First-principles data

DFT (r2SCAN) run on Pd6PtBi2 [C2/m] finished: resistivity–mean free path product along the worst axis = 19.3 ×10⁻¹⁶ Ω m²
DFT (r2SCAN) run on Ca5Ga3 [I4/mcm] finished: resistivity–mean free path product along the worst axis = 36.8 ×10⁻¹⁶ Ω m², transport spin polarization = 19 %
DFT (r2SCAN) run on Nb4C2PS [P-6m2] finished: resistivity–mean free path product along the worst axis = 20.7 ×10⁻¹⁶ Ω m²
DFT (r2SCAN) run on MgPt2Sn2 [C2/m] finished: resistivity–mean free path product along the worst axis = 32.4 ×10⁻¹⁶ Ω m²
DFT (r2SCAN) run on Ba3Au4 [Cmcm] finished: resistivity–mean free path product along the worst axis = 28.3 ×10⁻¹⁶ Ω m²
DFT (r2SCAN) run on SrCuIn6 [P4/mmm] finished: resistivity–mean free path product along the worst axis = 29.6 ×10⁻¹⁶ Ω m²
DFT (r2SCAN) run on Ti13Si3 [Pmm2] finished: resistivity–mean free path product along the worst axis = 42.1 ×10⁻¹⁶ Ω m², transport spin polarization = -19 %
DFT (r2SCAN) run on Y4AlSi4 [C2/m] finished: resistivity–mean free path product along the worst axis = 32.0 ×10⁻¹⁶ Ω m²
DFT (r2SCAN) run on LaZnSnH [P4/nmm] finished: resistivity–mean free path product along the worst axis = 121 ×10⁻¹⁶ Ω m²
DFT (r2SCAN) run on BaAu4Zn2 [I4/mmm] finished: resistivity–mean free path product along the worst axis = 21.2 ×10⁻¹⁶ Ω m²
DFT (r2SCAN) run on ZrTiCu2 [P4/mmm] finished: resistivity–mean free path product along the worst axis = 23.3 ×10⁻¹⁶ Ω m², transport spin polarization = -43 %
DFT (r2SCAN) run on RhIrPt2 [P4/nmm] finished: resistivity–mean free path product along the worst axis = 7.80 ×10⁻¹⁶ Ω m²